1. CsRh2As2 in I4/mmm: r²SCAN average volume per atom 24.0 A^3/atom
2. CoLaSiH in P4/nmm, tetragonal: r²SCAN average volume per atom 15.8 A^3/atom
3. TaAu2RbSe4 in Ama2, orthorhombic: PBE average volume per atom 31.6 A^3/atom
4. Be3Ag2Te4 in P-4m2, tetragonal: r2SCAN+rVV10 average volume per atom 22.9 A^3/atom